WO3 (Pm-3m); DFT (PBE); bulk modulus K: 234 GPa [experiment: WO3 (P21/c): bulk modulus 27 GPa]
CsAlSeTe (Fmmm); PET-OMAD-S (machine-learned potential); enthalpy of formation: -0.93 eV per atom
Cu2ZnSnO4 (P-3m1, trigonal); SevenNet-l3i5 (machine-learned potential); isotropic shear modulus μ (Hill approximation): 22.66 GPa; aggregate Young's modulus Y (VRH): 63.60 GPa; elastic tensor component C11: 126.9 GPa; elastic tensor component C12: 77.71 GPa; elastic tensor component C13: 92.69 GPa; elastic tensor component C33: 276.8 GPa
CuPt-ordered InGaSb2 (R3m), at 4 GPa; DFT (PBEsol); relative volume change: -7.034 %